* AuFHgTe [P2₁/m]: an optimally tuned hybrid (PBE-based) tuned share of exact exchange at short range 27.8 %, spread of the Wannier function that it's tuned on 3.45 Å²
* Ag₂Se₂Te [C2/m], (111)-oriented surface: r²SCAN+rVV10 surface energy 0.35 J/m2
* double perovskite tricalcium tellurate: Boltzmann equation in the hybrid HSE06 share of the lattice thermal conductivity that is tunnelling between modes at 300 K by the Boltzmann equation in HSE06 17.47 %, ratio of the best direction's lattice thermal conductivity to the worst's at 300 K by the Boltzmann equation in HSE06 1.06, lattice thermal conductivity in its worst direction at 300 K by the Boltzmann equation in HSE06 2.94 W/(m K), mean width of the phonons, as a share of their frequency, in HSE06 at 300 K 3.1 %, mean lattice thermal conductivity in HSE06 at 300 K 3.05 W/(m K)
* cubic spinel Zn2GeO4 [Fd-3m]: r2SCAN meta-GGA net moment 0.00 μB/atom
* O₅PaV [C2/c], (110)-oriented surface: r2SCAN meta-GGA surface energy 0.59 J/m2
* CsHg₂I₅ [P2₁/m]: r²SCAN+rVV10 lowest optical vibration at Γ -9 cm⁻¹, highest vibration at Γ, with the longitudinal shift 205 cm⁻¹
* PdSnSe2 [R-3m], spin-orbit: if heavy: the Boltzmann equation for a metal (r²SCAN, scaled by Ziman's formula, with PBEsol's spin-orbit correction) phonon-limited resistivity at 77 K by Ziman's formula in r2SCAN, with any correction for spin-orbit coupling 8.54 μΩ cm
* AgCuIn2Se4 [I-4]: r²SCAN+rVV10 shear modulus 17 GPa, Young's modulus 47 GPa